DFT results

Formula & Space group & Method & Remark & Bulk modulus divided by modulus of rigidity & P-wave velocity V$_{P}$ [km/s] & Shear sound velocity [km/s] & Mean sound velocity v$_{m}$ [km/s] & Debye temperature (Θ$_{D}$) [K] & Glass limit of κ$_{lat}$ [W/m·K] \\
\hline
LaYNi10 & Pmmm & r²SCAN & metallic, and in good metals electrons carry most of the heat & 2.24 & 5.47 & 2.89 & 3.23 & 403 & 1.1 \\
Fe$_{5}$AlSi$_{4}$ & P4/mmm & r²SCAN & metallic, and in good metals electrons carry most of the heat & 1.65 & 8.34 & 4.83 & 5.37 & 733 & 2.1 \\
Cu2Al2Te3Se & C2 & r2SCAN+rVV10 & - & 2.22 & 4.36 & 2.32 & 2.59 & 262 & 0.58 \\
NiCo$_{3}$O$_{8}$ & R$\bar{3}$m & r2SCAN+U+rVV10 & - & 1.75 & 5.33 & 3.03 & 3.37 & 468 & 1.4 \\